We ran ωB97M-V/SMD//B3LYP-D4 on the aqueous cleavage of the Si-N bond of Si(CH2SiH3)(OH)2-NHSiH3 (a cluster model of SiCN) by HF2⁻ with NH4⁺ (3 further explicit waters, etchant at 1 mol/L, its parts already together, associative path) (remark: this method missed its lab check; ωB97M-V's Si-N barriers are far below those from measured etch rates) and found that its in vacuo electronic energy contribution to the free energy of activation at 25 °C is 0.4 kJ mol⁻¹, its solvation contribution to the Gibbs free energy of activation (implicit solvent, 25 °C) is -22.7 kJ mol⁻¹, its zero-point component ΔE_ZPE of the Gibbs activation energy at 25 °C is 21.2 kJ mol⁻¹, its thermal enthalpy contribution to the Gibbs free energy of activation at 25 °C is -3.5 kJ mol⁻¹ and its entropy correction (-TΔS) to the Gibbs activation energy at 25 °C is 62.2 kJ mol⁻¹.
We ran ωB97M-V/SMD//B3LYP-D4 on the aqueous cleavage of the In-As bond of In(OH)2(H2O)-AsH2 (a cluster model of InAs) by OH⁻ (2 further explicit waters, etchant at 1 mol/L, hydrolysis) (remark: this method missed its lab check; the metal has fewer neighbors than in many solids, so may react far more easily than its film; the metal may hold too few waters; ωB97M-V's barriers on metals are below measured ones) and found that its in vacuo electronic energy contribution to the free energy of activation at 25 °C is 110.7 kJ mol⁻¹, its solvation contribution to the Gibbs free energy of activation (implicit solvent, 25 °C) is 16.0 kJ mol⁻¹, its zero-point component ΔE_ZPE of the Gibbs activation energy at 25 °C is -16.0 kJ mol⁻¹, its thermal enthalpy contribution to the Gibbs free energy of activation at 25 °C is -0.7 kJ mol⁻¹ and its entropy correction (-TΔS) to the Gibbs activation energy at 25 °C is 1.7 kJ mol⁻¹.
We ran ωB97M-V/SMD//B3LYP-D4 on the aqueous cleavage of the Si-N bond of SiF2-NH in the ring SiF2NH(SiH2NH) (a cluster model of silicon nitride) by H3PO4 (3 further explicit waters, etchant at 1 mol/L, associative path) (remark: this method missed its lab check; ωB97M-V's Si-N barriers are far below those from measured etch rates) and found that its in vacuo electronic energy contribution to the free energy of activation at 25 °C is 51.0 kJ mol⁻¹, its solvation contribution to the Gibbs free energy of activation (implicit solvent, 25 °C) is -24.8 kJ mol⁻¹, its zero-point component ΔE_ZPE of the Gibbs activation energy at 25 °C is 6.9 kJ mol⁻¹, its thermal enthalpy contribution to the Gibbs free energy of activation at 25 °C is -3.9 kJ mol⁻¹ and its entropy correction (-TΔS) to the Gibbs activation energy at 25 °C is 8.5 kJ mol⁻¹.
We ran ωB97M-V/SMD//B3LYP-D4 on the reaction of Ga(NH2)2(NH3)–NHGa(NH2)2(NH3) (model compound for GaN) with HF and the H3O⁺ ion that cleaves the Ga–N linkage in water (route starting with metal binding of the new group, in 1 M pre-associated etchant with 3 extra explicit solvent waters) (remark: this method missed its lab check; the metal has fewer neighbors than in many solids, so may react far more easily than its film; the metal may hold too few waters; ωB97M-V's barriers on metals are below measured ones; forms with a further bridge, which can be much lower, were left out) and found that its in vacuo electronic energy contribution to the free energy of activation at 25 °C is 112.0 kJ mol⁻¹, its solvation contribution to the Gibbs free energy of activation (implicit solvent, 25 °C) is -38.0 kJ mol⁻¹, its zero-point component ΔE_ZPE of the Gibbs activation energy at 25 °C is -5.8 kJ mol⁻¹, its thermal enthalpy contribution to the Gibbs free energy of activation at 25 °C is -0.3 kJ mol⁻¹ and its entropy correction (-TΔS) to the Gibbs activation energy at 25 °C is -0.9 kJ mol⁻¹.
We ran ωB97M-V/SMD//B3LYP-D4 on the aqueous cleavage of the B-N bond of B(NH2)2-NHB(NH2)2 (a cluster model of boron nitride) by acid hydrolysis with H3O⁺ (3 further explicit waters, etchant at 1 mol/L, associative path) (remark: this method missed its lab check; probably overstates the barrier, as another protonated group would leave first) and found that its in vacuo electronic energy contribution to the free energy of activation at 25 °C is 66.5 kJ mol⁻¹, its solvation contribution to the Gibbs free energy of activation (implicit solvent, 25 °C) is -8.7 kJ mol⁻¹, its zero-point component ΔE_ZPE of the Gibbs activation energy at 25 °C is -6.4 kJ mol⁻¹, its thermal enthalpy contribution to the Gibbs free energy of activation at 25 °C is -0.2 kJ mol⁻¹ and its entropy correction (-TΔS) to the Gibbs activation energy at 25 °C is -0.9 kJ mol⁻¹.
We ran ωB97M-V/SMD//B3LYP-D4 on Ge-Ge bond cleavage in GeH2(GeH3)-GeH3 (a cluster model of germanium) by OH⁻ in aqueous solution (4 extra explicit H2O, [etchant] = 1 M, direct route, no adduct) (remark: this method missed its lab check; ωB97M-V's barriers for Ge and SiGe are far above those from measured etch rates) and found that its in vacuo electronic energy contribution to the free energy of activation at 25 °C is 18.6 kJ mol⁻¹, its solvation contribution to the Gibbs free energy of activation (implicit solvent, 25 °C) is 49.1 kJ mol⁻¹, its zero-point component ΔE_ZPE of the Gibbs activation energy at 25 °C is -7.2 kJ mol⁻¹, its thermal enthalpy contribution to the Gibbs free energy of activation at 25 °C is 1.9 kJ mol⁻¹ and its entropy correction (-TΔS) to the Gibbs activation energy at 25 °C is 47.0 kJ mol⁻¹.
We ran ωB97M-V/SMD//B3LYP-D4 on Al–O bond cleavage by HBr in the aluminum silicate cluster model Al(OH)2(H2O)-OSi(OH)3 in aqueous solution (route starting with metal binding of the new group, in 1 M pre-associated etchant with 3 extra explicit solvent waters) (remark: this method missed its lab check; the metal has fewer neighbors than in many solids, so may react far more easily than its film; the metal may hold too few waters; ωB97M-V's barriers on metals are below measured ones; forms with a further bridge, which can be much lower, were left out) and found that its in vacuo electronic energy contribution to the free energy of activation at 25 °C is 29.2 kJ mol⁻¹, its solvation contribution to the Gibbs free energy of activation (implicit solvent, 25 °C) is 38.4 kJ mol⁻¹, its zero-point component ΔE_ZPE of the Gibbs activation energy at 25 °C is -3.9 kJ mol⁻¹, its thermal enthalpy contribution to the Gibbs free energy of activation at 25 °C is -3.2 kJ mol⁻¹ and its entropy correction (-TΔS) to the Gibbs activation energy at 25 °C is 7.0 kJ mol⁻¹.
When the aqueous cleavage of the In-O bond of In(OH)2(H2O)-OZn(OH)(H2O)2 (a cluster model of an oxide of In, Ga, Zn or Sn, such as IGZO or ITO) by oxalic acid (3 extra explicit H2O, [etchant] = 1 M, incoming ligand coordinates to the metal first) is calculated with ωB97M-V/SMD//B3LYP-D4 (remark: this method missed its lab check; the metal has fewer neighbors than in many solids, so may react far more easily than its film; the metal may hold too few waters; ωB97M-V's barriers on metals are below measured ones; forms with a further bridge, which can be much lower, were left out), the in vacuo electronic energy contribution to the free energy of activation at 25 °C is 25.7 kJ mol⁻¹, the solvation contribution to the Gibbs free energy of activation (implicit solvent, 25 °C) is 40.5 kJ mol⁻¹, the zero-point component ΔE_ZPE of the Gibbs activation energy at 25 °C is -13.2 kJ mol⁻¹, the thermal enthalpy contribution to the Gibbs free energy of activation at 25 °C is 0.3 kJ mol⁻¹ and the entropy correction (-TΔS) to the Gibbs activation energy at 25 °C is -1.9 kJ mol⁻¹.
When H3PO4 attack on the Si-O bond of the SiF3-OAl(OH)3⁻ cluster, a model of Al silicate, in water (associative attack at 1 molar etchant, with 3 more water molecules included explicitly) is calculated with ωB97M-V/SMD//B3LYP-D4 (remark: this method missed its lab check; the metal has fewer neighbors than in many solids, so may react far more easily than its film; the metal may hold too few waters; forms with a further bridge, which can be much lower, were left out), the in vacuo electronic energy contribution to the free energy of activation at 25 °C is 96.7 kJ mol⁻¹, the solvation contribution to the Gibbs free energy of activation (implicit solvent, 25 °C) is -73.4 kJ mol⁻¹, the zero-point component ΔE_ZPE of the Gibbs activation energy at 25 °C is 6.9 kJ mol⁻¹, the thermal enthalpy contribution to the Gibbs free energy of activation at 25 °C is -5.9 kJ mol⁻¹ and the entropy correction (-TΔS) to the Gibbs activation energy at 25 °C is 13.7 kJ mol⁻¹.
We ran ωB97M-V/SMD//B3LYP-D4 on aqueous Si-N scission with OH⁻ as the etching species (SiF3-N(CH3)SiH3 cluster for SiCN) (associative attack at 1 molar etchant, with 3 more water molecules included explicitly) (remark: this method missed its lab check; ωB97M-V's Si-N barriers are far below those from measured etch rates) and found that its in vacuo electronic energy contribution to the free energy of activation at 25 °C is 80.8 kJ mol⁻¹, its solvation contribution to the Gibbs free energy of activation (implicit solvent, 25 °C) is -15.6 kJ mol⁻¹, its zero-point component ΔE_ZPE of the Gibbs activation energy at 25 °C is -15.4 kJ mol⁻¹, its thermal enthalpy contribution to the Gibbs free energy of activation at 25 °C is -1.0 kJ mol⁻¹ and its entropy correction (-TΔS) to the Gibbs activation energy at 25 °C is 0.3 kJ mol⁻¹.
When the rupture of the Si–Si bond in Si(SiH3)3-SiH3 (a cluster representing silicon) by hydrolysis in aqueous medium with NH3 as promoter (associative attack at 1 molar etchant, with 3 more water molecules included explicitly) is calculated with ωB97M-V/SMD//B3LYP-D4 (remark: this method missed its lab check), the in vacuo electronic energy contribution to the free energy of activation at 25 °C is 98.1 kJ mol⁻¹, the solvation contribution to the Gibbs free energy of activation (implicit solvent, 25 °C) is -47.7 kJ mol⁻¹, the zero-point component ΔE_ZPE of the Gibbs activation energy at 25 °C is 6.2 kJ mol⁻¹, the thermal enthalpy contribution to the Gibbs free energy of activation at 25 °C is -0.6 kJ mol⁻¹ and the entropy correction (-TΔS) to the Gibbs activation energy at 25 °C is 54.4 kJ mol⁻¹.
We ran ωB97M-V/SMD//B3LYP-D4 on the Si-N cleavage reaction in silicon nitride wet etching by aqueous H2F3⁻ (model cluster Si(NHSiH3)(OH)2-NHSiH3) (associative attack at 1 molar etchant, with 3 more water molecules included explicitly) (remark: this method missed its lab check; ωB97M-V's Si-N barriers are far below those from measured etch rates) and found that its in vacuo electronic energy contribution to the free energy of activation at 25 °C is -10.2 kJ mol⁻¹, its solvation contribution to the Gibbs free energy of activation (implicit solvent, 25 °C) is -15.8 kJ mol⁻¹, its zero-point component ΔE_ZPE of the Gibbs activation energy at 25 °C is 16.8 kJ mol⁻¹, its thermal enthalpy contribution to the Gibbs free energy of activation at 25 °C is -3.4 kJ mol⁻¹ and its entropy correction (-TΔS) to the Gibbs activation energy at 25 °C is 63.1 kJ mol⁻¹.
When Si–N bond scission by NH4⁺/HF2⁻ in water for the Si(NHSiH3)F2-NHSiH3 cluster model of silicon nitride (associative route in 1 M pre-associated etchant with 3 extra explicit solvent waters) is calculated with ωB97M-V/SMD//B3LYP-D4 (remark: this method missed its lab check; ωB97M-V's Si-N barriers are far below those from measured etch rates), the in vacuo electronic energy contribution to the free energy of activation at 25 °C is -19.0 kJ mol⁻¹, the solvation contribution to the Gibbs free energy of activation (implicit solvent, 25 °C) is 0.1 kJ mol⁻¹, the zero-point component ΔE_ZPE of the Gibbs activation energy at 25 °C is 3.6 kJ mol⁻¹, the thermal enthalpy contribution to the Gibbs free energy of activation at 25 °C is 1.9 kJ mol⁻¹ and the entropy correction (-TΔS) to the Gibbs activation energy at 25 °C is 48.1 kJ mol⁻¹.
When Si-Si bond cleavage in Si(SiH3)2(OH)-SiH3 (a cluster model of silicon) by OH⁻ in aqueous solution (associative attack at 1 molar etchant, with 2 more water molecules included explicitly) is calculated with ωB97M-V/SMD//B3LYP-D4 (remark: this method missed its lab check), the in vacuo electronic energy contribution to the free energy of activation at 25 °C is 26.9 kJ mol⁻¹, the solvation contribution to the Gibbs free energy of activation (implicit solvent, 25 °C) is 17.3 kJ mol⁻¹, the zero-point component ΔE_ZPE of the Gibbs activation energy at 25 °C is 1.1 kJ mol⁻¹, the thermal enthalpy contribution to the Gibbs free energy of activation at 25 °C is -5.6 kJ mol⁻¹ and the entropy correction (-TΔS) to the Gibbs activation energy at 25 °C is 14.9 kJ mol⁻¹.
When the aqueous-phase hydrolysis of the Al-N linkage by H3O⁺ in the AlCl2(H2O)-NH2 cluster representing AlN (hydrolytic pathway, 1 M etchant, 3 added explicit waters) is calculated with ωB97M-V/SMD//B3LYP-D4 (remark: this method missed its lab check; the metal has fewer neighbors than in many solids, so may react far more easily than its film; the metal may hold too few waters; ωB97M-V's barriers on metals are below measured ones), the in vacuo electronic energy contribution to the free energy of activation at 25 °C is 30.6 kJ mol⁻¹, the solvation contribution to the Gibbs free energy of activation (implicit solvent, 25 °C) is 41.7 kJ mol⁻¹, the zero-point component ΔE_ZPE of the Gibbs activation energy at 25 °C is -9.6 kJ mol⁻¹, the thermal enthalpy contribution to the Gibbs free energy of activation at 25 °C is 1.1 kJ mol⁻¹ and the entropy correction (-TΔS) to the Gibbs activation energy at 25 °C is -4.1 kJ mol⁻¹.
When OH⁻ attack in water that cleaves the Ge–O bond of Ge(OH)3-OSiH3 (a molecular model of SiGe oxide) (with 1 more explicit water and 1 M etchant, adduct-forming associative path) is calculated with ωB97M-V/SMD//B3LYP-D4 (remark: this method missed its lab check; with so few waters the barrier may be far off), the in vacuo electronic energy contribution to the free energy of activation at 25 °C is 7.5 kJ mol⁻¹, the solvation contribution to the Gibbs free energy of activation (implicit solvent, 25 °C) is 25.1 kJ mol⁻¹, the zero-point component ΔE_ZPE of the Gibbs activation energy at 25 °C is -1.5 kJ mol⁻¹, the thermal enthalpy contribution to the Gibbs free energy of activation at 25 °C is -3.0 kJ mol⁻¹ and the entropy correction (-TΔS) to the Gibbs activation energy at 25 °C is 4.7 kJ mol⁻¹.
We ran ωB97M-V/SMD//B3LYP-D4 on breaking of the Ge–O bond of cluster Ge(GeH3)3–OGeH3 (model of the native oxide on germanium) by H3PO4 in water (associative attack at 1 molar etchant, with 3 more water molecules included explicitly) (remark: this method missed its lab check) and found that its in vacuo electronic energy contribution to the free energy of activation at 25 °C is 18.3 kJ mol⁻¹, its solvation contribution to the Gibbs free energy of activation (implicit solvent, 25 °C) is -34.3 kJ mol⁻¹, its zero-point component ΔE_ZPE of the Gibbs activation energy at 25 °C is 9.3 kJ mol⁻¹, its thermal enthalpy contribution to the Gibbs free energy of activation at 25 °C is -0.3 kJ mol⁻¹ and its entropy correction (-TΔS) to the Gibbs activation energy at 25 °C is 59.2 kJ mol⁻¹.
We ran ωB97M-V/SMD//B3LYP-D4 on the reaction of GaF2(H2O)–OGa(OH)2(H2O) (model compound for Ga2O3) with HF and the H3O⁺ ion that cleaves the Ga–O linkage in water (route starting with metal binding of the new group, in 1 M pre-associated etchant with 3 extra explicit solvent waters) (remark: this method missed its lab check; the metal has fewer neighbors than in many solids, so may react far more easily than its film; the metal may hold too few waters; ωB97M-V's barriers on metals are below measured ones; forms with a further bridge, which can be much lower, were left out) and found that its in vacuo electronic energy contribution to the free energy of activation at 25 °C is 115.4 kJ mol⁻¹, its solvation contribution to the Gibbs free energy of activation (implicit solvent, 25 °C) is -55.2 kJ mol⁻¹, its zero-point component ΔE_ZPE of the Gibbs activation energy at 25 °C is -10.2 kJ mol⁻¹, its thermal enthalpy contribution to the Gibbs free energy of activation at 25 °C is 0.7 kJ mol⁻¹ and its entropy correction (-TΔS) to the Gibbs activation energy at 25 °C is -2.8 kJ mol⁻¹.
When Sn-N cleavage by aqueous OH⁻ etchant on surface-oxidized Sn nitride (surface cluster model Sn(OH)3-NHSn(OH)3) (hydrolytic pathway, 1 M etchant, 3 added explicit waters) is calculated with ωB97M-V/SMD//B3LYP-D4 (remark: this method missed its lab check; the metal has fewer neighbors than in many solids, so may react far more easily than its film; the metal may hold too few waters; ωB97M-V's barriers on metals are below measured ones; forms with a further bridge, which can be much lower, were left out), the in vacuo electronic energy contribution to the free energy of activation at 25 °C is 44.2 kJ mol⁻¹, the solvation contribution to the Gibbs free energy of activation (implicit solvent, 25 °C) is 20.3 kJ mol⁻¹, the zero-point component ΔE_ZPE of the Gibbs activation energy at 25 °C is -2.1 kJ mol⁻¹, the thermal enthalpy contribution to the Gibbs free energy of activation at 25 °C is -1.3 kJ mol⁻¹ and the entropy correction (-TΔS) to the Gibbs activation energy at 25 °C is 2.0 kJ mol⁻¹.
We ran ωB97M-V/SMD//B3LYP-D4 on aqueous Zr-O scission with OH⁻ as the etching species (Zr(OH)3-OZr(OH)3 cluster for ZrO2) (hydrolytic pathway, 1 M etchant, 4 added explicit waters) (remark: this method missed its lab check; the metal has fewer neighbors than in many solids, so may react far more easily than its film; the metal may hold too few waters; ωB97M-V's barriers on metals are below measured ones; forms with a further bridge, which can be much lower, were left out) and found that its in vacuo electronic energy contribution to the free energy of activation at 25 °C is 45.3 kJ mol⁻¹, its solvation contribution to the Gibbs free energy of activation (implicit solvent, 25 °C) is 3.7 kJ mol⁻¹, its zero-point component ΔE_ZPE of the Gibbs activation energy at 25 °C is -2.1 kJ mol⁻¹, its thermal enthalpy contribution to the Gibbs free energy of activation at 25 °C is -1.1 kJ mol⁻¹ and its entropy correction (-TΔS) to the Gibbs activation energy at 25 °C is 0.0 kJ mol⁻¹.
When the aqueous oxidation of the Si-Si bond of SiF3-SiH2PH2 (a cluster model of phosphorus-doped silicon) by HO2⁻ (extra explicit H2O: 3, etchant: 1 mol/L, reaction type: multistep oxidation) is calculated with ωB97M-V/SMD//B3LYP-D4 (remark: this method missed its lab check), the in vacuo electronic energy contribution to the free energy of activation at 25 °C is 21.8 kJ mol⁻¹, the solvation contribution to the Gibbs free energy of activation (implicit solvent, 25 °C) is 22.6 kJ mol⁻¹, the zero-point component ΔE_ZPE of the Gibbs activation energy at 25 °C is -6.8 kJ mol⁻¹, the thermal enthalpy contribution to the Gibbs free energy of activation at 25 °C is 0.8 kJ mol⁻¹ and the entropy correction (-TΔS) to the Gibbs activation energy at 25 °C is -1.7 kJ mol⁻¹.
When the F⁻-mediated aqueous cleavage, with NH4⁺, of the Si-Si bond of SiH2-Si on a cage edge, in a ten-atom silicon cluster model capped with H mimicking a (100) face (associative route in 1 M pre-associated etchant with 3 extra explicit solvent waters) is calculated with ωB97M-V/SMD//B3LYP-D4 (remark: this method missed its lab check), the in vacuo electronic energy contribution to the free energy of activation at 25 °C is 93.9 kJ mol⁻¹, the solvation contribution to the Gibbs free energy of activation (implicit solvent, 25 °C) is -47.5 kJ mol⁻¹, the zero-point component ΔE_ZPE of the Gibbs activation energy at 25 °C is -4.1 kJ mol⁻¹, the thermal enthalpy contribution to the Gibbs free energy of activation at 25 °C is 1.0 kJ mol⁻¹ and the entropy correction (-TΔS) to the Gibbs activation energy at 25 °C is 53.3 kJ mol⁻¹.
We ran ωB97M-V/SMD//B3LYP-D4 on H2PO4⁻-induced rupture of the Si–O linkage of Si(OH)F2-OH in aqueous medium (associative attack at 1 molar etchant, with 3 more water molecules included explicitly) (remark: this method missed its lab check) and found that its in vacuo electronic energy contribution to the free energy of activation at 25 °C is 31.6 kJ mol⁻¹, its solvation contribution to the Gibbs free energy of activation (implicit solvent, 25 °C) is -11.7 kJ mol⁻¹, its zero-point component ΔE_ZPE of the Gibbs activation energy at 25 °C is 8.9 kJ mol⁻¹, its thermal enthalpy contribution to the Gibbs free energy of activation at 25 °C is -3.6 kJ mol⁻¹ and its entropy correction (-TΔS) to the Gibbs activation energy at 25 °C is 11.9 kJ mol⁻¹.
When aqueous Si-Ge scission with HF2⁻ as the etching species (SiH2(GeH3)-GeH3 cluster for SiGe) (associative attack at 1 molar etchant, with 2 more water molecules included explicitly) is calculated with ωB97M-V/SMD//B3LYP-D4 (remark: this method missed its lab check; ωB97M-V's barriers for Ge and SiGe are far above those from measured etch rates), the in vacuo electronic energy contribution to the free energy of activation at 25 °C is -0.7 kJ mol⁻¹, the solvation contribution to the Gibbs free energy of activation (implicit solvent, 25 °C) is 43.4 kJ mol⁻¹, the zero-point component ΔE_ZPE of the Gibbs activation energy at 25 °C is -6.7 kJ mol⁻¹, the thermal enthalpy contribution to the Gibbs free energy of activation at 25 °C is 3.4 kJ mol⁻¹ and the entropy correction (-TΔS) to the Gibbs activation energy at 25 °C is 40.8 kJ mol⁻¹.
We ran ωB97M-V/SMD//B3LYP-D4 on the aqueous cleavage of the Si-O bond of Si(OSiH3)F2-OSiH3 (a cluster model of SiO2) by OH⁻ (1 further explicit water, etchant at 1 mol/L, associative path) (remark: this method missed its lab check; with so few waters the barrier may be far off) and found that its in vacuo electronic energy contribution to the free energy of activation at 25 °C is 40.6 kJ mol⁻¹, its solvation contribution to the Gibbs free energy of activation (implicit solvent, 25 °C) is 25.2 kJ mol⁻¹, its zero-point component ΔE_ZPE of the Gibbs activation energy at 25 °C is -2.8 kJ mol⁻¹, its thermal enthalpy contribution to the Gibbs free energy of activation at 25 °C is -1.9 kJ mol⁻¹ and its entropy correction (-TΔS) to the Gibbs activation energy at 25 °C is 4.0 kJ mol⁻¹.
When the aqueous oxidation of the Ge-Si bond of Ge(SiH3)(OH)2-SiH3 (a cluster model of SiGe) by H2O2 with NH3 (3 further explicit waters, etchant at 1 mol/L, its parts already together, multistep oxidation) is calculated with ωB97M-V/SMD//B3LYP-D4 (remark: this method missed its lab check; ωB97M-V's barriers for Ge and SiGe are far above those from measured etch rates), the in vacuo electronic energy contribution to the free energy of activation at 25 °C is -21.3 kJ mol⁻¹, the solvation contribution to the Gibbs free energy of activation (implicit solvent, 25 °C) is -2.6 kJ mol⁻¹, the zero-point component ΔE_ZPE of the Gibbs activation energy at 25 °C is 12.0 kJ mol⁻¹ and the thermal enthalpy contribution to the Gibbs free energy of activation at 25 °C is -2.9 kJ mol⁻¹.
We ran ωB97M-V/SMD//B3LYP-D4 on the wet hydrolysis step breaking the Si–C bond of SiF3–C2H5, a low-k film cluster model with or without prior plasma exposure (neat H₂O, associative path, 3 added explicit H₂O) (remark: this method missed its lab check) and found that its in vacuo electronic energy contribution to the free energy of activation at 25 °C is 164.5 kJ mol⁻¹, its solvation contribution to the Gibbs free energy of activation (implicit solvent, 25 °C) is -59.9 kJ mol⁻¹, its zero-point component ΔE_ZPE of the Gibbs activation energy at 25 °C is -2.4 kJ mol⁻¹, its thermal enthalpy contribution to the Gibbs free energy of activation at 25 °C is -1.9 kJ mol⁻¹ and its entropy correction (-TΔS) to the Gibbs activation energy at 25 °C is 48.0 kJ mol⁻¹.